Calculated properties

We ran DD-r2SCANH with spin-orbit coupling on MgCd4Cl10 [R-3m] and found that its calculated bandgap is 6.7 eV.
When rutile magnesium fluoride is calculated with DFT (r2SCAN), the weighted surface energy γ̄ (Wulff shape) is 0.85 J/m^2, the dominant facet family's share of the equilibrium crystal shape (ECS) area is 46 %, the flatness of the equilibrium crystal habit is 1, the degree of elongation of the equilibrium particle shape is 1.1, the sphericity of the equilibrium crystal shape is 0.92 and the nanoparticle formation energy (size 5 nm) is -3.760 eV atom⁻¹.
We ran DFT (r2SCAN) on yttrium oxysulfate [I-42m] and found that its E_ST (hole) is 0.66 eV and its self-trapped hole level depth is 2.06 eV.
We ran HSE06+D3 on Bi2Zn5Si4F36 [P-3] and found that its calculated bandgap is 4.9 eV.
When a (110)-oriented Sr2Ir2Al surface [C2/c] is calculated with DFT-PBE, the surface energy γ is 0.9 J/m^2.
We ran DFT (r2SCAN) on a (210)-oriented β-calcium tetraborate surface and found that its surface energy γ is 1.2 J/m^2.
We ran DFT (r2SCAN) on Pd8Sn2As [P4/mmm] and found that its calculated bandgap is 0.0 eV.
We ran r2SCAN+rVV10 on La3SbS3 [R3c] and found that its ρ is 5.82 g/cm³, its decomposition energy (negative if stable) is 41 meV per atom and its E_coh is 5.74 eV atom⁻¹.
When Ba2MgSb2 [Pnma] is calculated with hybrid DFT (HSE06), the calculated E_g (direct) is 1.13 eV.
When Ga2O3 grown in a hydrogen ambient (10^−2 bar, 1000 °C, anion share 1) with Mg at a doping level of 10^16.7 cm⁻³ and given a post-growth anneal at 700 °C is calculated with VASP (PBEsol with hybrid band edges) (remark: hydrogen from H2 or its compound with the anion, whichever gives it the lower chemical potential), the E_A − E_V is 1.14 eV.
We ran VASP (PBEsol) on Si grown at 900 °C and doped with B to 10^20.02 cm⁻³ and found that its log₁₀ of the valence-band hole concentration in cm⁻³ is 20.02 and its supersaturation Δμ is 0.101 eV.
When cadmium phosphate [R-3m] is calculated with DFT (r2SCAN), the calculated bandgap is 2.9 eV.